With HSE06, we obtain for a (010)-oriented surface of PdNi$_2$B (space group Cmcm) (8.3 Å thick film) a work function of 4.64 eV.
With PBEsol, we obtain for Ti substituting for Sc in ScAlO3 perovskite (space group Pnma) (1 in 8) a theoretical widest gap near the Fermi level of 3.556 eV and a theoretical gap between filled and empty levels of 0.256 eV.
With r2SCAN, we obtain for Y-site Hf (Hf$_\text{Y}$) in CaYIn$_6$ (space group P4/mmm) (substituted fraction x = 1/4) a substitution energy of 1.61 eV.
With HSE06, we obtain for BeHg3S2Te2 (space group Cm) (remark: doubtful: the k-mesh, or the interpolation on it, may be too coarse) a theoretical band gap of 0.19 eV.